Relaxed structures from a DFT study of the gas-phase reaction RuCp2 + Si(OCH3)(OSiH3)3 → Ru(CH3O)Cp + Si(OSiH3)3(cyclo[CHCHCHCHCH]); second reactant: a molecular model of a methoxy group, surface modeled: silica

They can include metastable forms and fragments. Learned potentials proposed many of the starting structures.

An intermediate (11 C, 22 H, 4 O, 1 Ru and 4 Si atoms, singlet), relaxed in ωB97X-D3(BJ):
42
pbc="F F F"
Ru -0.033 1.851 -0.229
C -0.562 2.21 -2.32
H -0.709 1.382 -3.012
C -1.572 2.792 -1.472
H -2.632 2.546 -1.46
C -0.929 3.788 -0.685
H -1.409 4.421 0.06
C 0.46 3.806 -1.032
H 1.212 4.472 -0.611
C 0.681 2.837 -2.067
H 1.628 2.603 -2.55
C -0.392 1.055 1.842
H -1.392 0.862 2.234
C 0.228 2.315 1.873
H -0.194 3.244 2.259
C 1.513 2.172 1.232
H 2.236 2.97 1.07
C 1.635 0.827 0.827
H 2.517 0.429 0.323
C 0.642 -0.027 1.591
H 1.069 -0.396 2.541
C -2.024 -0.308 -1.004
H -2.198 0.229 -1.948
H -2.239 -1.37 -1.179
H -2.729 0.064 -0.242
O -0.68 -0.153 -0.58
Si 0.099 -1.531 0.592
O 0.931 -2.016 -0.769
Si 0.983 -1.422 -2.291
H -0.326 -1.413 -2.996
H 1.88 -2.33 -3.057
H 1.577 -0.061 -2.361
O -1.426 -2.103 0.893
Si -1.798 -3.362 1.882
H -1.448 -3.085 3.298
H -1.184 -4.643 1.45
H -3.277 -3.517 1.8
O 0.889 -2.68 1.595
Si 1.973 -3.829 1.197
H 2.273 -4.613 2.428
H 3.255 -3.242 0.713
H 1.473 -4.777 0.165
